Al2SrSiO3N2 (P212121) was studied in r²SCAN (remark: signs depend on the cell's orientation), where its second-harmonic coefficient (d14) equals -0.77 pm/V.
Sr2PN3 (Cmce) was studied in r²SCAN, where its mean longitudinal polar phonon equals 61 meV.